Computed values

BaAu2GaAl in Cmme, Cd substituting for Au (4-fold site), 1 in 12 by DFT-PBEsol → lattice parameter a 6.500 angstrom, cell length b 6.532 angstrom, unit-cell edge length c 10.49 angstrom, average distance from the dopant site to its 4 nearest neighbors 2.755 angstrom, change in cell volume per atom 0.678 %